Calculated properties

At the r²SCAN+rVV10 level, H2O adsorbed on a full inhibitor layer of ethanethiol (bound by EtSH + OH* → C2H5S* + H2O; 3.3 per nm²) on a-HfO2 slab with 6.7 surface OH per nm² (1.19 nm² cell) (remark: one patch of a glass that a learned potential made; the reference surface relaxed to a lower form) shows a minimum interatomic distance between O of the adsorbed molecule and Hf of the substrate surface of 2.45 Å, a minimum interatomic distance between H of the adsorbed molecule and O of the substrate surface of 2.25 Å and a net Bader charge on the adsorbed molecule of 0.02 e.